Within hybrid DFT (HSE06), Hg2Cd5STe6 [Cm] (+1.2% biaxial strain in the (001) plane) is found to have a theoretical E_gap of 0.98 eV.
Ga3Co4Ti [Pmmm] was studied in DFT (r2SCAN), where its atomic volume equals 11.8 Å^3/atom.
Within DFT (r2SCAN), Ga6As3Sb2Bi [C2/m] is found to have a density of states N(E) averaged over approximately EF ± 0.4 eV of 0.425 states/eV per atom.
CoPd7 [I4/mmm] was studied in hybrid DFT (HSE06) (remark: not the ground state), where its theoretical E_gap equals 0.00 eV.
Within hybrid DFT (HSE06), TaAg3SSe3 [R3m] (-2% biaxial strain in the (11-20) plane) (remark: doubtful) is found to have an effective mass of electrons of 0.58 m_e.
Within revTPSS, MnFe [R-3m] (remark: not the ground state; doubtful: it includes the strain energy of another functional's geometry) is found to have a formation energy from the elements of 0.14 eV per atom.
Ruddlesden-Popper Zn2K3F7 was studied in DD-RSH-CAM, where its energy at which optical absorption first reaches 10 per micrometre equals 12.57 eV, its 589 nm reflectivity equals 2.185 %, its RI at 589 nm equals 1.347, its k (589 nm) equals 0.000, its RI at 193 nm equals 1.377 and its k (193 nm) equals 0.000.
Within hybrid DFT (HSE06), Sr2CN2H2 [P-3m1] is found to have a theoretical E_gap of 4.15 eV.
Cd2MgTe3 [P3m1] was studied in DFT (PBEsol) (remark: doubtful), where its mean electronic dielectric constant ε∞ equals 7.649 and its long-wavelength index of refraction (isotropic average) equals 2.766.
Within hybrid DFT (HSE06), GaY2Sc2N5 [R-3m] is found to have a theoretical E_gap of 1.31 eV.
NbTa3O6 [P-1] (+2.4% uniaxial strain along [100]) was studied in DFT (r2SCAN), where its lattice parameter along the a axis equals 6.876 Å, its b equals 6.707 Å, its unit-cell parameter c equals 6.720 Å, its density equals 8.768 g/cm3, its mean distance to the closest neighbouring atom equals 2.025 Å and its shortest Nb nearest-neighbour distance equals 2.103 Å.
Within DFT (PBEsol), Hf3GeO8 [I-42m] is found to have a G_VRH of 57.42 GPa, a Hill-averaged Young's modulus of 158.7 GPa, an elastic tensor component C11 of 399.1 GPa, an elastic tensor component C12 of 201.8 GPa and an elastic tensor component C13 of 121.4 GPa.
Within DFT (PBEsol), Zn2Mg4STe5 [P3m1] is found to have an atomic volume of 23.5 Å^3/atom.
Pb3SnIn2Fe6 [Imm2] (at 9 GPa) was studied in MACE-MPA-0 (machine-learned potential) (remark: not the ground state), where its atomic volume equals 17.8 Å^3/atom.
C6Br6 [P21/c] (+0.75% biaxial strain in the (100) plane) was studied in r2SCAN+D3(BJ), where its atomic volume equals 21.2 Å^3/atom.
C5H6N2O5 [P-1] was studied in HSE12s, where its theoretical E_gap equals 3.73 eV.
TiGe [P4/mmm] was studied in DFT (r2SCAN), where its density of states N(E) averaged over approximately EF ± 0.2 eV equals 0.527 states/eV per atom and its mean carrier speed at the Fermi energy equals 4.584 10⁵ m/s.
Mg3Au4Mn [I4/mmm] (+1.5% biaxial strain in the (001) plane) was studied in DFT (r2SCAN), where its magnetization M equals 0.54 μB/atom.
LuLa5Sb6 [C2/m] was studied in DFT (PBEsol), where its theoretical E_gap equals 0.00 eV.
Cd6S2SeTe3 [Cm] (+2% biaxial strain in the (001) plane) was studied in AM05, where its effective mass of electrons equals 0.06 m_e.
Within DFT (PBEsol), TiCoMnSi2 [I-4m2] (remark: without LO-TO splitting) is found to have a highest-frequency Γ mode without LO–TO splitting of 538 cm⁻¹.
MgCd7S4Se4 [P3m1] was studied in hybrid DFT (HSE06), where its theoretical minimum direct band gap equals 1.742 eV.
VHf8 [I4/mmm] (on the lattice of Ta8V) was studied in DFT (PBEsol), where its density of states N(E) averaged over approximately EF ± 0.2 eV equals 1.365 states/eV per atom.
Within DFT (r2SCAN), palladium diphosphide (PdP2) [Pa-3] is found to have a Poisson's ratio (Hill) of 0.232, a longitudinal sound velocity vl (polycrystalline) of 6.970 km s⁻¹, a transverse sound velocity vt of the polycrystalline aggregate of 4.117 km s⁻¹ and a θD^el of 542.0 K.
Mg2Cd5Te7 [R3m] was studied in MACE-MPA-0 (machine-learned potential), where its bulk modulus K equals 33 GPa.
C12H8N2O4 [P-1] (at 1 GPa) was studied in r2SCAN+D4, where its effective mass of electrons equals 0.94 m_e.
Fe2Al3 [I4/mmm] was studied in DFT (r2SCAN), where its G_VRH equals 106.6 GPa, its Hill-averaged Young's modulus equals 217.2 GPa, its elastic tensor component C11 equals 263.1 GPa, its elastic tensor component C12 equals 160.0 GPa, its elastic tensor component C13 equals -20.20 GPa and its elastic tensor component C33 equals 91.68 GPa.
ilmenite-type ZnTiO3 [R-3] (-1% uniaxial strain along [0001]) was studied in DFT (PBEsol) (remark: doubtful), where its directional harmonic mean hole mass ⟨1/mh*⟩⁻¹ equals 1.417 m_e.
Within DFT-LDA, PtSrBa [P4/nmm] is found to have an atomic volume of 31.7 Å^3/atom.
ZnPt2Fe [Pmmm] (spins up-up-down) was studied in DFT (r2SCAN), where its density of states N(E) averaged over approximately EF ± 0.4 eV equals 0.557 states/eV per atom, its spin polarisation near the Fermi level equals -4.16 %, its maximum site-projected spin moment equals 3.482 μ_B and its energy relative to the FM-initialized state equals 120.3 meV per Fe atom.
Ge3Si [P21/m] (-1% biaxial strain in the (001) plane) was studied in Tersoff (force field), where its lowest optical-branch frequency at the BZ center (negative for an imaginary mode) equals 108.2 cm⁻¹.
CrV [Imma] was studied in DFT (PBEsol), where its formation energy from the elements equals -0.08 eV per atom.